When wurtzite AlN with Mg on 12.5% of the cation sites and Mo on 4.17% of the cation sites (stress-free, one quasi-random Al40Mg6Mo2N48 cell, single domain) is calculated with DFT-PBEsol (remark: not checked against measurements), the stiffness coefficient C11 is 329 GPa, the stiffness coefficient C12 is 131 GPa, the stiffness coefficient C13 is 108 GPa, the stiffness coefficient C33 is 267 GPa and the stiffness coefficient C44 is 98 GPa. We ran r²SCAN+rVV10 on wurtzite AlN alloyed with Be and Si at 8.33% and 8.33% of the cation sites, respectively (stress-free, Al40Be4Si4N48 SQS supercell, one configuration, monodomain) (remark: not checked against measurements) and found that its stiffness coefficient C11 is 412 GPa, its stiffness coefficient C12 is 138 GPa, its stiffness coefficient C13 is 107 GPa, its stiffness coefficient C33 is 378 GPa and its stiffness coefficient C44 is 124 GPa. When polar orthorhombic (Pca21) HfO2 with Sn on 6.25% of the cation sites (at zero stress, single quasirandom Hf30Sn2O64 supercell without domain walls, tensor axes: 1 long axis, 3 along P (P = 0 in fluorite)) is calculated with r²SCAN+rVV10 (remark: not checked against measurements), the stiffness coefficient C11 is 382 GPa, the stiffness coefficient C22 is 413 GPa, the stiffness coefficient C33 is 401 GPa, the stiffness coefficient C23 is 130 GPa, the stiffness coefficient C13 is 105 GPa and the stiffness coefficient C12 is 147 GPa. We ran r²SCAN+rVV10 on w-Zn0.67Mg0.33O with 4.17% Sn and 4.17% compensating vacancies on the cation sublattice (stress-free, Zn28Mg16Sn2O48 SQS supercell, one configuration, monodomain) (remark: not checked against measurements) and found that its stiffness coefficient C11 is 185 GPa, its stiffness coefficient C12 is 115 GPa, its stiffness coefficient C13 is 97 GPa, its stiffness coefficient C33 is 113 GPa and its stiffness coefficient C44 is 46 GPa.